{"formula": "orthorhombic TiTaNb6", "sg": "Amm2, No. 38", "case": "manganese-for-niobium substitution (site 2 of 4), sublattice concentration 1/24", "xc": "r²SCAN+rVV10", "DOS within ~0.4 eV of E_F [states/eV per atom]": 1.293}
{"formula": "orthorhombic Mg5In6Al", "sg": "Immm, No. 71", "case": "neutral antisite magnesium on the indium sublattice (next to 1 Al, 4 In and 7 Mg), 36-atom simulation cell", "xc": "v2-sregTM", "DOS within ~0.4 eV of E_F [states/eV per atom]": 0.407}
{"formula": "trigonal TaMoAs2", "sg": "P-3m1, No. 164", "xc": "SCAN+rVV10", "DOS within ~0.4 eV of E_F [states/eV per atom]": 0.417}
{"formula": "L12 Au3Cu", "case": "scandium-for-gold substitution, sublattice concentration 1/24", "xc": "HSE06", "DOS within ~0.4 eV of E_F [states/eV per atom]": 0.266}
{"formula": "monoclinic ZrW2MoSe7S", "sg": "Pm, No. 6", "xc": "rev-vdW-DF2", "DOS within ~0.4 eV of E_F [states/eV per atom]": 0.331, "mixing energy relative to ZrW2MoS8 and ZrW2MoSe8 in the Pmm2 structure [meV/atom]": 7.543}
{"formula": "cubic LaScAl4", "sg": "F-43m, No. 216", "xc": "WC", "DOS within ~0.4 eV of E_F [states/eV per atom]": 0.619}
{"formula": "tetragonal Sc2CrIr5B2", "sg": "P4/mbm, No. 127", "xc": "r²SCAN+rVV10", "DOS within ~0.4 eV of E_F [states/eV per atom]": 0.340, "spin polarization near the Fermi level [%]": 65.73, "largest on-site spin moment [μ_B]": 2.780}
{"formula": "trigonal W3MoCrN5", "sg": "P3m1, No. 156", "xc": "rVV10", "DOS within ~0.4 eV of E_F [states/eV per atom]": 0.654}
{"formula": "tetragonal IrRh8", "sg": "I4/mmm, No. 139", "case": "neutral oxygen interstitial, 27-atom simulation cell", "xc": "TM", "DOS within ~0.4 eV of E_F [states/eV per atom]": 1.262}
{"formula": "trigonal TiRhAs", "sg": "P31m, No. 157", "xc": "PBEsol", "DOS within ~0.4 eV of E_F [states/eV per atom]": 0.726}
{"formula": "monoclinic Zr4Zn2In5", "sg": "P2/m, No. 10", "case": "neutral zinc self-interstitial, 33-atom simulation cell", "xc": "LDA", "DOS within ~0.4 eV of E_F [states/eV per atom]": 0.415}
{"formula": "cubic MnNi3S4", "sg": "P-43m, No. 215", "case": "nitrogen-for-sulfur substitution, sublattice concentration 1/16", "xc": "PBEsol", "DOS within ~0.4 eV of E_F [states/eV per atom]": 0.590}